Within r²SCAN+rVV10 shifted to the HSE06 gap, C$_{26}$H$_{10}$F$_2$N$_4$Se$_2$ (P-1) is found to have a direct absorption at 589 nm of 42 per μm.

FrCuCl$_4$ (C2/c) was studied in r²SCAN+rVV10 shifted to the HSE06 gap, where its direct absorption at 589 nm equals 5.6 per μm.

Within r²SCAN+rVV10 shifted to the HSE06 gap, C$_{11}$H$_8$Cl$_4$N$_3$ORe (P-1) is found to have a direct absorption at 589 nm of 9.3 per μm.

Y$_5$Pa$_2$O$_{12}$ (C2/m) was studied in r²SCAN shifted to the HSE06 gap, where its direct absorption at 589 nm equals 10 per μm.

RbKAs$_2$P (Fmmm) was studied in r²SCAN+rVV10 shifted to the HSE06 gap, where its direct absorption at 589 nm equals 40 per μm.

Mn3SnO6 (Pc) was studied in r²SCAN+U shifted to the HSE06 gap, where its direct absorption at 589 nm equals 6.6 per μm.

Within r²SCAN shifted to the HSE06 gap, Na$_2$LiRhH$_4$ (Cmcm) is found to have a direct absorption at 589 nm of 30 per μm.

Within r²SCAN shifted to the HSE06 gap, Ba$_3$MgRhO$_6$ (R-3c) is found to have a direct absorption at 589 nm of 25 per μm.